Computed values

free-standing (211) slab of antipolar orthorhombic (Pbca) Hf0.5Zr0.5O2 with 5 cation layers, indexed with a = 10.0 Å, b = 5.2 Å, c = 5.1 Å, alternating Hf/Zr layers, coverage of 3 HF per 90 Å² surface cell on each side; one-shot HSE06 on r²SCAN+rVV10 orbitals and geometries (remark: not checked against measurements; sensitive to the arrangement of H); shift in bulk-based ionization potential from the bare-slab value (averaged over both surfaces): 0.08 eV
a free-standing (100) film of 6 cation layers cut from polar orthorhombic (Pca21) HfO2, polar axis c, with 1 × (O replaced by NH) on each face per 25 Å² cell; r²SCAN+rVV10 (remark: not checked against measurements; the bare film is only metastable; sensitive to the arrangement of H); shift in bulk-based ionization potential from the bare-slab value (averaged over both surfaces): -1.11 eV